Ni2Co in I4/mmm, no. 139, +1% biaxial strain parallel to (001), zero out-of-plane strain / optB88-vdW / net moment: 0.97 μB per atom
CsRb2MnO4 in I-4 / PBEsol+SOC / net moment: 0.25 μB per atom
Cu2Sb-type AlMnGe, +2% biaxial strain parallel to (110), zero out-of-plane strain / r²SCAN+rVV10 / net moment: 0.82 μB per atom [observed: unstrained AlMnGe (Cu2Sb type, P4/nmm): saturation moment per atom = 0.567 μB]
YCo2SiAs in I4mm, on the lattice of YCo2SiP / rev-vdW-DF2 / net moment: 0.09 μB per atom